Calculations on K₂PdNiH₆ (P-3m1) with r²SCAN+rVV10 yield an average DOS within approximately ±0.4 eV of the Fermi level of 0.096 states/eV per atom.